Calculated properties

We ran optB88-vdW on yttrium replacing indium (YIn) in In₆GaN₇ in #148 (on 1 of 12 sublattice sites) and found that its calculated widest gap near the Fermi level is 0.351 eV and its calculated gap between filled and empty levels is 0.351 eV. We ran DFT-LDA on a neutral H vacancy in HSbS2 in P-1 (32-atom cell) (remark: doubtful: the moment doesn't fit the electron count, so bands are partly filled on this k-mesh) and found that its calculated widest gap near the Fermi level is 0.807 eV and its calculated gap between filled and empty levels is 0.000 eV. We ran HSE06+D3(BJ) on ordered TiBr₀.₅I₂.₅ in #38 and found that its calculated widest gap near the Fermi level is 1.598 eV, its calculated gap between filled and empty levels is 1.598 eV and its largest spin moment on one atom is 0.913 μB. When phosphorus replacing zinc (PZn) in ZnN₆ in #5 (12.5% P-doped) is calculated with DD-PBE0, the calculated widest gap near the Fermi level is 3.299 eV, the calculated gap between filled and empty levels is 3.299 eV, the net spin moment of the cell is 1 μB and the largest spin moment on one atom is 0.220 μB. We ran GW (G0W0 from r2SCAN) on a neutral bromine vacancy defect (VBr) in CoTeBr in #8 (36-atom supercell) (remark: doubtful) and found that its calculated widest gap near the Fermi level is 0.715 eV and its calculated gap between filled and empty levels is 0.715 eV. When Hg substituting for Zn (site 1 of 2) in Sr2Zn2As3 in C2/m (1 in 12) is calculated with HSE06 hybrid DFT, the calculated widest gap near the Fermi level is 0.645 eV and the calculated gap between filled and empty levels is 0.645 eV. We ran r2SCAN+D3(BJ)-ATM on a neutral phosphorus vacancy defect (VP) (site 1 of 2) in ordered AlP₀.₆As₀.₄ in #5 (30-atom supercell) and found that its calculated widest gap near the Fermi level is 0.891 eV and its calculated gap between filled and empty levels is 0.530 eV. When Y₃Sc₂InN₆ in #164 is calculated with TPSSh, the calculated widest gap near the Fermi level is 1.080 eV and the calculated gap between filled and empty levels is 1.080 eV. We ran HSE06 hybrid DFT on ordered Mg₀.₆₂₅Zn₀.₃₇₅O in #139 and found that its calculated widest gap near the Fermi level is 3.933 eV and its calculated gap between filled and empty levels is 3.933 eV. When sulfur replacing iodine (SI) in SrCaNI in #186 (on 1 of 8 sublattice sites) is calculated with r2SCAN meta-GGA, the calculated widest gap near the Fermi level is 2.422 eV and the calculated gap between filled and empty levels is 0.000 eV. When ordered W₀.₅Mo₀.₅S₁.₅Se₀.₅ in #8 is calculated with GFN1-xTB (tight binding), the calculated widest gap near the Fermi level is 1.767 eV and the calculated gap between filled and empty levels is 1.767 eV. We ran revM11 on CsAgSnCl₆ in #149 and found that its calculated widest gap near the Fermi level is 8.625 eV and its calculated gap between filled and empty levels is 8.625 eV. We ran sX-LDA on titanium replacing hafnium (TiHf) in a sheet of HfS₂ (hafnium(IV) sulfide) (6.25% Ti-doped) and found that its calculated widest gap near the Fermi level is 1.403 eV and its calculated gap between filled and empty levels is 1.403 eV. In experiments on undoped BaTiO3 (tetragonal, P4mm), the band gap is 3.2 eV. When sodium replacing barium (NaBa) (site 2 of 2) in BaTiO₃ (barium metatitanate) in #20 (on 1 of 6 sublattice sites) is calculated with r2SCANh (remark: doubtful), the calculated widest gap near the Fermi level is 1.579 eV. We ran r2SCAN+rVV10 on Pb₆S₄SeTe in #8 and found that its calculated widest gap near the Fermi level is 1.110 eV and its calculated gap between filled and empty levels is 1.110 eV. We ran HSE06 hybrid DFT on hexagonal lithium manganese borate (remark: not the ground state) and found that its calculated widest gap near the Fermi level is 3.874 eV, its calculated gap between filled and empty levels is 3.874 eV and its largest spin moment on one atom is 4.347 μB.